First-principles data

Compound, Symmetry, System, Functional, Result
alpha-alumina, -, "lithium on the aluminum site (Li_{Al}), in the q = -2 charge state", r2SCAN, Li–O interatomic distance (3 closest O neighbours) 1.92 Å; Li–O stretching force constant for the 3 nearest O neighbors 2.2 eV/Å²; Li–O distance (4th to 6th nearest O atoms) 2.17 Å; bond-stretching force constant k between Li and its 4th through 6th closest O atoms -0.6 eV/Å²
indium gallium zinc oxide, R3m, "lithium on the gallium site (Li_{Ga}), ordered approximant, net defect charge -2 e", r2SCAN, Li–O interatomic distance (3 closest O neighbours) 2.01 Å; Li–O stretching force constant for the 3 nearest O neighbors 1.0 eV/Å²; 4th shortest Li–O interatomic distance 2.03 Å; Li–O stretching force constant for the 4th nearest O atom 0.7 eV/Å²; 5th shortest Li–O interatomic distance 2.19 Å; Li–O stretching force constant for the 5th nearest O atom -0.4 eV/Å²